DFT results

* Ba₂LaRuS₂O₄ (space group I4/mmm): r2SCAN (remark: not the ground state) volume 19.5 Å³ per atom
* KAg₂PSe₄ (space group I-42m): r2SCAN volume 26.1 Å³ per atom
* Se₄TeO (space group C2): rev-vdW-DF2 (remark: doubtful) volume 25.8 Å³ per atom
* TiTaMo₄ (space group Cmmm): r2SCAN volume 16.0 Å³ per atom
* ZnCdSn₂Sb₄ (space group I-4): r2SCAN volume 33.3 Å³ per atom
* RuAu₂O₅ (space group I4mm): r2SCAN+D3(BJ) volume 14.4 Å³ per atom
* Zn₃Hg₂Se₂Te₃ (space group Cm): Stillinger-Weber (force field) volume 28.2 Å³ per atom
* Zr₂TaSi₂ (space group P4/mbm): PET-OMAD-S (machine-learned potential) volume 17.2 Å³ per atom